Simulation summary

Task: estimate the SOGGA result for Al3 Cu4 Ir3 (100) in P2/m (22.5 Å film) (remark: doubtful: the cells may differ in a second way, such as a distortion that only some of them made, so their differences needn't come from the stated change).
Answer: E_vac − EF 4.6 eV

Task: estimate the DFT (LDA) result for Ge4 Ti3 Zr2 (010) in P21/c (13.8 Å film).
Answer: E_vac − EF 3.5 eV

Q: What does HSE03 give for Cu1 Pt2 Y1 (100) in I4/mmm (8.2 Å film)?
A: The E_vac − EF is 3.6 eV.

Q: What does DFT (LDA) give for a (11-20) film of PdAgSn2 (about 10 Å thick, with Bi for the outermost Sn)?
A: The E_vac − EF is 4.6 eV.

Task: estimate the DFT-PBEsol result for the (11-20) surface of TaNb3C2N2 in P-6m2 (6.0 Å film).
Answer: E_vac − EF 4.1 eV

Task: estimate the r2SCAN+rVV10 result for Cr3 V5 (110) in P4/mmm (10.2 Å film).
Answer: E_vac − EF 5.0 eV

Task: estimate the DFT-HSE06 result for a (001) film of Sc2NiAl4Si2 (about 9 Å thick (on the ordered crystal's own axes), with Lu for the outermost Sc) (remark: doubtful).
Answer: E_vac − EF 2.8 eV

Task: estimate the DFT-PBEsol result for In2 Ir1 La1 (010) in Cmcm (5.1 Å film).
Answer: E_vac − EF 3.1 eV

Q: What does r2SCAN+SOC give for B2 Mo2 V1 (101) in P4/mbm (9.6 Å film)?
A: The E_vac − EF is 3.9 eV.

Q: What does vdW-DF-cx give for Co2 Cu2 Ni1 (110) in I4mm (3.5 Å film)?
A: The E_vac − EF is 4.6 eV.

Q: What does DFT-r2SCAN give for Ir2 La1 Mg4 (100) in P42/mnm (4.2 Å film)?
A: The E_vac − EF is 3.5 eV.

Task: estimate the WC result for Ca1 Ni2 P4 (010) in Fddd (9.2 Å film).
Answer: E_vac − EF 3.8 eV

Task: estimate the mBEEF result for Ca4 Pd5 Zr1 (101) in P4/mmm (10.1 Å film).
Answer: E_vac − EF 3.5 eV

Q: What does optPBE-vdW give for In2 La1 Ni9 (100) in P4/mbm (12.3 Å film)?
A: The E_vac − EF is 4.7 eV.

Q: What does TM give for Mo1 Ta4 (0001) in R-3m (14.1 Å film)?
A: The E_vac − EF is 3.7 eV.

Task: estimate the DFT-HSE06 result for Mo2 V5 (100) in C2/m (9.0 Å film).
Answer: E_vac − EF 3.9 eV

Task: estimate the DFT-r2SCAN result for C1 Ge4 (110) in C2/m (3.6 Å film) (remark: doubtful).
Answer: E_vac − EF 4.8 eV

Q: What does r2SCAN+rVV10 give for C5 Hf1 Ti4 (110) in I4/mmm (6.6 Å film)?
A: The E_vac − EF is 4.3 eV.

Task: estimate the DFT-PBEsol result for Bi1 Ca1 Pd1 (110) in F-43m (9.5 Å film).
Answer: E_vac − EF 3.5 eV

Q: What does DFT-HSE06 give for Ca1 Co1 Ni1 Si2 (100) in I-4m2 (5.8 Å film)?
A: The E_vac − EF is 3.9 eV.

Task: estimate the HISS result for a thin (100)-oriented layer of In3 Ru1 (about 10 Å thick) (remark: doubtful: the cells may be in different spin or electronic states, so their differences needn't come from the stated change).
Answer: E_vac − EF 4.0 eV

Q: What does SG4 give for Mo2 Ru1 V3 (010) in Cmmm (6.4 Å film)?
A: The E_vac − EF is 4.6 eV.

Q: What does SOGGA give for Mg1 Ni5 (010) in Cmmm (10.7 Å film)?
A: The E_vac − EF is 4.8 eV.

Q: What does DFT-PBEsol give for a (0001) film of VCo3 (about 14 Å thick, with Fe for the outermost Co) (remark: doubtful)?
A: The E_vac − EF is 5.4 eV.

Task: estimate the r2SCAN+D3(BJ)-ATM result for Ag5 Sc4 Zr1 (110) in P4/mmm (4.7 Å film).
Answer: E_vac − EF 3.6 eV

Task: estimate the DFT-r2SCAN result for Ca3 Hf2 N6 Ta1 (100) in C2/m (20.8 Å film) (remark: doubtful).
Answer: E_vac − EF 1.7 eV

Q: What does HSE12 give for Mg1 Rh2 (10-10) in P63/mmc (13.2 Å film)?
A: The E_vac − EF is 3.9 eV.

Task: estimate the DFT-PBEsol result for Mo1 Nb1 P3 Ta1 (010) in Amm2 (8.1 Å film) (remark: doubtful: the cells may differ in a second way, such as a distortion that only some of them made, so their differences needn't come from the stated change).
Answer: E_vac − EF 4.3 eV

Task: estimate the r2SCAN+SOC result for Al2 Ru3 W1 (101) in P4/mmm (11.4 Å film).
Answer: E_vac − EF 4.2 eV

Task: estimate the DFT-PBEsol result for Ge3 Ni1 Sr1 (100) in I4mm (8.7 Å film).
Answer: E_vac − EF 3.9 eV

Q: What does DFT-PBEsol give for the (10-10) surface of SrNiSi2 in R-3m (4.5 Å film)?
A: The E_vac − EF is 3.4 eV.

Q: What does DFT-r2SCAN give for the Se_S^0 defect (site 2 of 3) in a sheet of Nb1 S3 Se1 W1 (36-atom cell) (remark: doubtful)?
A: The E_vac − EF is 5.9 eV.